DFT results

a mean-field microkinetic model on r²SCAN+rVV10//rev-vdW-DF2 (worse than guessing on published processes) gives thermal ALD of Mo on Mo(110) from Mo((CH3)3CN)2Cl2, then chd (doses: 10 Pa for 2 s then 100 Pa for 10 s, with 5 s purges, chd: 1,3-cyclohexadiene) (remark: this model missed its lab check; the model has no sink for the precursor's carbon, so any that stays limits growth; no growth of Mo, with solid C favoured; that may be false, as this functional puts deposition too far uphill) a net Mo growth per cycle (100 °C) of 0.00 atoms/nm², a net Mo growth per cycle (200 °C) of 0.00 atoms/nm², a net Mo growth per cycle (300 °C) of 0.00 atoms/nm² and a net Mo growth per cycle (400 °C) of 0.00 atoms/nm².

a mean-field microkinetic model on RPBE//rev-vdW-DF2 (worse than guessing on published processes) gives thermal ALD of MoSi2 on Si-terminated tetragonal MoSi2(112) from MoO2Cl2, then Si3H8 (doses: 10 Pa for 2 s then 100 Pa for 10 s, with 5 s purges) (remark: this model missed its lab check; some by-products' volatility is assumed; saturation is unsure, as dense layers rebuild the surface; no growth of MoSi2, with solid SiO2 favoured; that may be false, as this functional puts deposition too far uphill) a net Mo growth per cycle (300 °C) of 0.00 atoms/nm², a net Si growth per cycle (300 °C) of 0.00 atoms/nm², a net Mo growth per cycle (400 °C) of 0.00 atoms/nm² and a net Si growth per cycle (400 °C) of 0.00 atoms/nm².